At the harmonic transition-state theory on optB88-vdW//rev-vdW-DF2 level, the reaction MoO2(acac)2* → MoO(acac)2* + O* on Mo(321) precovered with 5.4 CH3 per nm² (1.67 nm² cell, acac: acetylacetonate) (remark: the same calculation in rev-vdW-DF2 missed its lab check on clean surfaces' barriers; the layer rearranges into a higher form than its reference, and a lower one may exist; the barrier may be far too high, as the path may not begin at the reactant's lowest pose; the search may have missed a lower arrangement of the layer; may be too fast, as any rise to the separated fragments isn't counted) shows a 200 °C forward rate constant, log10(k/s⁻¹) of -2.7, a 300 °C forward rate constant, log10(k/s⁻¹) of 0.2 and a 400 °C forward rate constant, log10(k/s⁻¹) of 2.2.
According to harmonic transition-state theory on RPBE//rev-vdW-DF2, bromine loss from adsorbed SiBr3N(CH3)2 (SiBr3N(CH3)2* → SiBr2N(CH3)2* + Br*) on the Si/Ti-terminated C54-TiSi2(131) slab with bulk axes a < b < c (remark: no saddle was found on the path) has a 200 °C forward rate constant, log10(k/s⁻¹) of 8.5, a 300 °C forward rate constant, log10(k/s⁻¹) of 9.2, a 400 °C forward rate constant, log10(k/s⁻¹) of 9.8 and a log10 of the fraction of gas-phase collisions with the surface that lead to reaction at 300 °C of -8.8.